Computed values

- Mg$_3$MnN$_3$ (space group #63), Vac$_\text{Mn}$ (q = 0) center, 28-atom cell: r²SCAN mean outward relaxation of the nearest neighbours around the defect 0.203 Å, maximum change in position of a host atom 0.671 Å
- Co$_6$BSi$_2$ (space group #189): r²SCAN (remark: doubtful) volume per atom 10 A^3/atom
- pentavanadium octasulfide (space group #12), Cu$_\text{S}$ center (site 2 of 3), 1 in 16: vdW-DF2 (remark: doubtful: the moment doesn't fit the electron count, so bands are partly filled on this k-mesh) theoretical electronic gap between occupied and empty levels 0.000 eV
- NiRe2O8 (space group P-3m1), sheet, 1 layer: r²SCAN+rVV10 electron affinity χ 5.1 eV
- Cu3Al5 (space group C2/m): r²SCAN density of states within about 0.2 eV of the Fermi energy 0.310 states/eV per atom
- (11$\bar{2}$0) SrFeO$_6$I surface (space group #149), 5.2 Å film: HSE06 (remark: not the ground state) theoretical VBM–CBM gap 2.1 eV
- Pt$_2$NiPdAu$_2$Ga$_2$ (space group #99): HSE12s density of states within about 0.4 eV of the Fermi energy 0.226 states/eV per atom, mixing energy relative to PtPdAuGa and PtNiAuGa in the P4mm structure 16.34 meV per atom
- ordered Sn$_{0.5}$Ge$_{3.5}$C (space group #119): r²SCAN density of states within about 0.4 eV of the Fermi energy 0.210 states/eV per atom
- Cu2GeSTe2 (space group Cm): r²SCAN density of states within about 0.4 eV of the Fermi energy 0.297 states/eV per atom
- Ta$_2$RuNiSn$_2$ (space group #122): GGA-PBEsol elastic stiffness c33 279.0 GPa, elastic stiffness c44 76.85 GPa, Poisson's ratio (Hill) 0.305, longitudinal sound speed in the polycrystalline material 4.930 km/s, transverse acoustic velocity v$_T$ in polycrystalline form 2.609 km/s, Θ$_D$ (elastic) 329.1 K
- TiAu9 (space group C2/m), (010) surface, 8.0 Å film: HSEsol (remark: doubtful: it includes the strain energy of another functional's geometry) surface formation energy 1.5 J/m2
- CdZn7Se2Te6 (space group Pmm2), neutral Zn vacancy (site 2 of 5), 32-atom cell, from the pure elements: r²SCAN defect formation energy 2.6 eV